Simulation summary

monoclinic ScAl3N4 in Cm, monoclinic, Hf replacing Sc (site 2 of 2), 1 of 4 replaced; WC (remark: doubtful: it includes the strain energy of another functional's geometry); energy of substitution 1.8 eV
dyscrasite (Ag3Sb) in Pmm2, orthorhombic; DFT (LDA); electronic density of states near the Fermi level (within about 0.4 eV) 0.272 states/eV per atom
monoclinic WSeTe in Pm, monoclinic, free-standing 2D crystal, layer count 1; DFT (LDA); heat of formation -0.2 eV per atom
trigonal TaWMo2N4 in P3m1, trigonal, neutral vacancy on the Ta sublattice, 32-atom supercell, referenced to the pure elements; DFT-PBEsol; defect formation energy 0.8 eV
trigonal TaSi2C3 in P3m1, trigonal; DFT-PBEsol; electronic density of states near the Fermi level (within about 0.4 eV) 0.319 states/eV per atom
rhombohedral RuRh in R-3m, rhombohedral, (11-20) slab, 4.0 Å thick film; DFT-PBE; average nearest-neighbor distance 2.523 Å; vertical distance between the film's topmost and bottommost nuclei 2.506 Å; minimum nearest-neighbour distance 2.427 Å
brookite TiO2 in Pbca, (010) surface, 9.3 Å film; PET-OMat-S+D3(BJ) (machine-learned potential); surface energy 1.2 J m⁻² [expt.: TiO2 (brookite, Pbca): mean surface energy 1 J/m² (calorimetry)]
LiAlSi in P4/nmm, Cd substituting for Al, 25% Cd; RPBE+D3; electronic density of states near the Fermi level (within about 0.4 eV) 0.213 states/eV per atom